First-principles data

[r2SCAN+rVV10] Im-3m Ir3Ge7(110) on F-43m CdSe(110): shortest distance across = 2.52 Å, interface dipole = -0.0206 eV
[r2SCAN+rVV10] Pnma Ni2Si(101) on P63/mmc MnTe(0001): shortest distance across = 2.47 Å, interface dipole = -0.398 eV